When the (001) surface plane of CdNaO2Rb in C2/c (slab thickness = 7.2 Å) is calculated with HSE12s, the conduction band minimum below the vacuum level is 1.81 eV.
We ran optB88-vdW on an atomically thin sheet of CaS5Sn2 in Pmmn (2L) and found that its conduction band minimum below the vacuum level is 5.30 eV.